With r2SCAN, we obtain for MgZrIn2 in P4/mmm, No. 123 a free-carrier plasma energy without interband screening of 4.82 eV, a lowest of the three principal unscreened plasma energies of 4.73 eV, a lowest plasmon energy ħω_pl of 13.22 eV, a fraction of incident sunlight absorbed by an opaque specimen of 46 %, a visible light transmittance of a 10 nm film of 20 % and a bandwidth of hyperbolic dispersion of 0.00 eV.
Calculations on Ba2Ag2ZnO2Se2 in I4/mmm with HSE06 yield a calculated band gap of 1.43 eV.
With r2SCAN, we obtain for Cs2AgMg2F7 in I4/mmm, No. 139 a NN Mg–F separation of 1.92 Å, a NN Ag–F separation of 2.78 Å and a NN Cs–F separation of 2.89 Å.
With r2SCAN, we obtain for Sr13Ni2 in P-1 a C24 of -0.7 GPa, a C25 of 1.5 GPa, a C26 of 3.1 GPa, a C34 of -0.1 GPa, a C35 of -3.4 GPa and a C36 of -1.2 GPa.
Calculations on AcAmZr2O7 in Imma, No. 74 with r2SCAN yield a b-axis electron effective mass of 12 m0 and an electron effective mass me* along the a direction of 17 m0.
With r2SCAN, we obtain for Ca2CmTaO6 in Pc an absolute local spin moment on curium including SOC of 6.17 μB and a net spin magnetic moment including spin–orbit interaction of 6.83 μB per formula unit.
With r2SCAN, we obtain for ScNiIrZn in Pmmm, No. 47 a reflectivity (450 nm) of 51 %, a reflectivity (550 nm) of 65 %, a reflectivity (633 nm) of 67 % and a reflectivity (650 nm) of 67 %.
Calculations on YAuS2 in Pnma with r2SCAN yield an average Bader volume of Y of 14.6 Å3, an average Bader volume of Au of 27.0 Å3 and an average Bader volume of S of 27.2 Å3.
With r²SCAN+rVV10, we obtain for LiTlNpCl5 in C2/c, No. 15 a NN Li–Cl separation of 2.34 Å, a NN Np–Cl separation of 2.73 Å and a NN Tl–Cl separation of 3.13 Å.
Calculations on ZrNiGe in Pnma with r2SCAN (remark: metallic, and in good metals electrons carry most of the heat) yield a Pugh ratio (K/G) of 1.80, a vl of 5.97 km s⁻¹, a shear wave velocity of 3.37 km s⁻¹, an average sound velocity of 3.75 km s⁻¹, a TD of 448 K and a lower limit of lattice thermal conductivity of 1.1 W/m-K.
With HSE06, we obtain for SnTe5 in C2/m, No. 12 a calculated band gap of 0.00 eV.
Calculations on LiCu2Sn in P63/mmc, No. 194 with r2SCAN yield an imaginary part of the interband dielectric function at 3 eV of 21 and an imaginary part of the interband dielectric function at 5 eV of 6.2.
With r²SCAN+rVV10 shifted to the HSE06 gap, we obtain for Ag3Bi3ZrSe8 in R-3m, No. 166 a refractive index at 589 nm (E ⊥ c) of 6.14 and a refractive index along the c axis at 589 nm of 4.93.
With r2SCAN, we obtain for Na2CeCuF8 in P-1 a calculated band gap of 0.84 eV.
With r²SCAN shifted to the HSE06 gap, we obtain for NaCaTaO4 in Cmcm a long-wavelength refractive index of 1.76, an optical permittivity ε_opt of 3.10, an index of refraction at 589 nm of 1.78, a long-wavelength refractive-index anisotropy of 0.047, a refractive-index anisotropy at 589 nm of 0.049 and an Abbe value of 45.
With r²SCAN+rVV10, we obtain for Ca2AcPaSb4 in P2/m, No. 10 a ΔE_hull of 48 meV atom⁻¹, a cohesive energy per atom of 4.38 eV atom⁻¹, a density of 6.40 g/cm³ and an energy of formation including the spin-orbit interaction of -1.109 eV atom⁻¹.